First-principles data

Experimentally, BeTe (zinc blende, F-43m) has a smallest direct gap of 4.1 eV (300 K, optical reflection). wurtzite BeTe was studied in GW (G0W0@PBE), where its calculated smallest direct gap equals 3.725 eV.

InPbSi in P63/mmc was studied in MACE-MPA-0 (machine-learned potential), where its formation energy equals 0.36 eV/atom.

Within r2SCAN, ZrSiC2 in P3m1 (+2% biaxial strain in the (0001) plane) (remark: without LO-TO splitting) is found to have a highest zone-center phonon frequency of 851 cm-1.

Within PBE, Ru2Co2CuAl3 in P2/m (under biaxial strain of -1.5% in the (001) plane) is found to have a longest distance from Co to its first shell of neighbours of 2.539 Å and a strain normal to the (001) plane of 1.785 %.

Within PBEsol, IrNiGe in P63/mmc is found to have a density of 14.05 g/cm³, a mean distance to the nearest neighbour of 2.449 Å, a lattice constant a of 4.029 Å, a lattice constant c of 5.441 Å and a mean distance from the Ir site to its 14 nearest neighbours of 2.698 Å.

Within MACE-MPA-0 (machine-learned potential), Cs2AuMnCl6 in P-3m1 is found to have a formation energy of -1.34 eV/atom.

Within LDA, IrCu in P-6m2 (-1.5% uniaxial strain along [1-100]) is found to have a density of states within about 0.2 eV of the Fermi level of 1.174 states/eV per atom and a mean Fermi velocity of 3.085 10⁵ m/s.

A freestanding sheet of As2Te3 (uniaxial strain of -0.75% parallel to the shortest primitive vector) was studied in PBEsol+D3(BJ), where its electron affinity equals 4.06 eV.

When LaAlO3 (perovskite) is measured, the band gap is 5.6 eV (d-state bandgap). Within MS2, LaAlO3 in I4/mcm is found to have a calculated band gap of 3.73 eV.

Within PBE, NiCuAl in I4mm (under biaxial strain of +1% in the (100) plane) is found to have a density of states within about 0.2 eV of the Fermi level of 0.469 states/eV per atom, a mean Fermi velocity of 6.164 10⁵ m/s, an energy relative to the unstrained cell of 0.235 meV/atom and a mean in-plane stress, positive in tension of 0.322 GPa.

AsSbSeTe2 in Imm2 was studied in PBE, where its density of states within about 0.2 eV of the Fermi level equals 0.634 states/eV per atom.

Ba2CoP2O8 in C2/m was studied in PBE+U, where its largest spin moment on one atom equals 2.720 μB.

CaCdGe in P-62m was studied in LDA (remark: doubtful: it includes the strain energy of another functional's geometry), where its formation energy equals -0.55 eV/atom.

MoSeTe in R3m (strained +3% in shear between [1-100] and [0001]) was studied in PBE+D3(BJ), where its static dielectric constant equals 17.9.

Within PBE, Li3V3S5Se in Cm (under biaxial strain of -0.75% in the (001) plane) is found to have a density of states within about 0.4 eV of the Fermi level of 0.456 states/eV per atom.

Within mBJ, LiNaO in P4/nmm (under biaxial strain of -1.6% in the (001) plane) is found to have a calculated band gap of 6.37 eV.

Ag2AlGaSe4 in I-4 was studied in LDA, where its calculated band gap equals 0.57 eV.

wurtzite AlP in P63mc (-1% uniaxial strain along [1-100]) was studied in GFN1-xTB (tight binding), where its lowest optical phonon at the zone centre (negative if imaginary) equals 92.88 cm⁻¹.

ceria (CeO2) in Fm-3m (-2% uniaxial deformation along [110]) was studied in PET-OMat-S (machine-learned potential), where its lowest optical phonon at the zone centre (negative if imaginary) equals 257.8 cm⁻¹.

Within PET-OMat-S (machine-learned potential), K3ZnCl5 in I4/mcm is found to have a bulk modulus of 14 GPa.

CuAu-ordered GaAs0.5Sb0.5 in P-4m2 was studied in PBEsol, where its volume equals 25.6 Å³/atom.

Within LDA, Co2Ag3Cu11 in P3m1 (-2.4% uniaxial strain along [0001]) is found to have a density of states within about 0.4 eV of the Fermi level of 0.510 states/eV per atom, a spin polarisation near the Fermi level of -37.31 %, a largest spin moment on one atom of 1.503 μB, an energy relative to the unstrained cell of 5.278 meV/atom and a uniaxial stress, positive in tension of -5.837 GPa.

Within r2SCAN, Sr2TiNbO6 in I4/m (-2% uniaxial deformation along [100]) is found to have a density of states within about 0.2 eV of the Fermi level of 0.219 states/eV per atom, an energy relative to the unstrained cell of 4.040 meV/atom and a uniaxial stress, positive in tension of -4.943 GPa.

Within LDA, a freestanding sheet of Bi2SeTe2 (remark: doubtful) is found to have an ionization energy of 6.08 eV.